NbYSe4 [I4_1/a, No. 88]; PBEsol; highest phonon frequency at q = 0 for the cell used in the calculation 293.3 cm⁻¹